First-principles data

monoclinic HfO2 (-1% equibiaxial strain in (010)) was studied in LDA (remark: doubtful), where its m_h* (harmonic average over directions) equals 3.323 mₑ.
K2TaSbO6 (Fm-3m) was studied in PBE (remark: doubtful), where its m_h* (harmonic average over directions) equals 1.453 mₑ.
Ba2AlTaO6 (P4/mmm) (-2% biaxial strain in the (001) plane) was studied in RPBE (remark: doubtful), where its m_h* (harmonic average over directions) equals 1.355 mₑ.
Within PBE, W4SeS7 (Cm) is found to have a m_h* (harmonic average over directions) of 0.646 mₑ.
vacancy-ordered double perovskite Cs2TeCl6 (Fm-3m) (+2% equibiaxial strain in (001)) was studied in LDA (remark: doubtful), where its m_h* (harmonic average over directions) equals 2.416 mₑ.
Within PBEsol, Sn3GeO8 (C2/m) (+3% biaxial strain in the (001) plane, other dimensions held) (remark: doubtful: the gap is so narrow that the bands may be inverted) is found to have a m_h* (harmonic average over directions) of 2.120 mₑ.
TiZrO4 (Pc) was studied in PBEsol (remark: doubtful), where its m_h* (harmonic average over directions) equals 2.741 mₑ.
Within mBJ, Sc2InGaO6 (Cm) is found to have a m_h* (harmonic average over directions) of 2.748 mₑ.
Sr2SnS4 (Ama2) (-1% [100] uniaxial strain) was studied in GLLB-SC (remark: doubtful), where its m_h* (harmonic average over directions) equals 1.025 mₑ.
Within PBE, rutile GeO2 (P42/mnm) (+2% [001] uniaxial strain) is found to have a m_h* (harmonic average over directions) of 1.249 mₑ, a total energy per atom referenced to zero strain of 4.300 meV/atom and a stress along the uniaxial loading direction (positive for tension) of 6.852 GPa.
Within r2SCAN, Ba2OTe (R-3m) is found to have a m_h* (harmonic average over directions) of 0.520 mₑ.
Within LDA, trigonal Li2ZrF6 (+1% equibiaxial strain in (0001)) (remark: doubtful) is found to have a m_h* (harmonic average over directions) of 2.101 mₑ.